DFT results

Task: estimate the HSE06 result for disilicon tritelluride (Si2Te3) [Cm].
Answer: enthalpy of formation -0.1 eV/atom
Experiment gives Si2Te3 (P-31c) a formation enthalpy of -18.3 kcal/mol (mass spectrometry of vapour).

Task: estimate the r2SCAN result for Na2Cr3Hf4Si3O24 [P-1].
Answer: enthalpy of formation -2.7 eV/atom